DFT results

r2SCAN meta-GGA predicts that titanium at the niobium position (next to 8 Mo and 6 Nb) in Nb4Mo5 (space group P-3m1) (substituted fraction x = 1/16) has a substitutional energy of -0.01 eV.
r2SCAN-L gives zirconium at the zinc position in 2H-ZnSe (substituted fraction x = 1/24) (remark: doubtful: it includes the strain energy of another functional's geometry) a substitutional energy of 0.90 eV.
r2SCAN meta-GGA predicts that copper at the palladium position (site 4 of 4) in YPd9In2 (space group P4/mmm) (substituted fraction x = 1/18) has a substitutional energy of 0.32 eV.
BLYP+D3 gives aluminum at the tin position in Au3SnP7 (space group P21/m) (substituted fraction x = 1/4) (remark: doubtful: it includes the strain energy of another functional's geometry) a substitutional energy of -1.39 eV.
r2SCAN+rVV10 gives rhodium at the tungsten position in β-WSi2 (substituted fraction x = 1/9) a substitutional energy of 1.07 eV.
r2SCAN meta-GGA gives nitrogen at the carbon position (site 1 of 4) in SnSi5C4Ge2 (space group Pmm2) (substituted fraction x = 1/16) a substitutional energy of 0.19 eV.
SevenNet-0 (machine-learned potential) gives antimony at the tellurium position in SnTe2 (space group C2/m) (substituted fraction x = 1/16) (remark: doubtful: it includes the strain energy of another functional's geometry) a substitutional energy of 0.09 eV.
PET-OMat-S (machine-learned potential) gives nickel at the cobalt position in SrCo2Ga3 (space group Cmcm) (substituted fraction x = 1/8) a substitutional energy of -0.39 eV.
MACE-MPA-0 (machine-learned potential) gives tantalum at the tungsten position (site 1 of 2) in ordered W0.8Mo0.2N (space group P-6m2) (substituted fraction x = 1/16) a substitutional energy of -1.55 eV.
r2SCAN+SOC predicts that zirconium at the hafnium position in Hf4Co7Ge6 (space group Im-3m) (substituted fraction x = 1/8) has a substitutional energy of -0.12 eV.
r2SCAN+SOC gives cadmium at the zinc position in ZnIn2SnAs4 (space group I-42m) (substituted fraction x = 1/4) (remark: doubtful: it includes the strain energy of another functional's geometry) a substitutional energy of 0.26 eV.
r2SCAN meta-GGA gives Hg substituting for In (site 3 of 3) in In6AlPSb6 (space group P1) (1 in 12) a substitutional energy of 1.07 eV.
MACE-MPA-0 (machine-learned potential) gives copper at the rhodium position in Ir3Rh2 (space group I4/mmm) (substituted fraction x = 1/10) a substitutional energy of 0.53 eV.
HSE06+D3(BJ) predicts that Al substituting for Pt (site 3 of 5) in Pt5S4Se5Te (space group P3m1) (1 in 15) (remark: doubtful: it includes the strain energy of another functional's geometry) has a substitutional energy of -1.24 eV.
HSE06 hybrid DFT gives cobalt at the palladium position in FePd2Ni7 (space group P2/m) (substituted fraction x = 1/6) (remark: doubtful: it includes the strain energy of another functional's geometry) a substitutional energy of -0.10 eV.
DFT (PBEsol) gives Ag substituting for Mg (site 1 of 4) in Mg9In2Sn (space group P4/mmm) (1 in 36) a substitutional energy of 0.03 eV.
r2SCAN meta-GGA predicts that Sb substituting for Ir (site 1 of 2) in Ir2Si (space group Pnma) (1 in 16) has a substitutional energy of 2.63 eV.
HSE06 hybrid DFT gives arsenic at the palladium position in MoSi2-type Ti2Pd (space group I4/mmm) (substituted fraction x = 1/9) (remark: doubtful: it includes the strain energy of another functional's geometry) a substitutional energy of -0.29 eV.
r2SCAN meta-GGA gives scandium on a lattice site (site 1 of 2) in Ti (space group C2/m) (substituted fraction x = 1/36) a substitutional energy of 0.37 eV.
r2SCAN+D3(BJ)-ATM predicts that germanium at the bismuth position (site 2 of 2) in LaY5Bi6 (space group C2/m) (substituted fraction x = 1/18) has a substitutional energy of 0.76 eV.
MACE-MPA-0 (machine-learned potential) predicts that hafnium at the zirconium position in Zr2RhPt3Si4 (space group P-4m2) (substituted fraction x = 1/8) has a substitutional energy of 0.43 eV.
r2SCAN meta-GGA predicts that tin at the bismuth position in Zr6PdBi2 (space group P31m) (substituted fraction x = 1/6) has a substitutional energy of -0.32 eV.
r2SCAN meta-GGA gives nitrogen at the oxygen position (next to 1 Cd and 3 Zn) in Mg2CdZnO4 (space group P3m1) (substituted fraction x = 1/16) a substitutional energy of 4.67 eV.
DFT (PBEsol) gives zinc at the germanium position (next to 4 Ni, 4 Pd and 1 Ti) in TiPdNi2Ge2 (space group P4mm) (substituted fraction x = 1/8) a substitutional energy of 0.68 eV.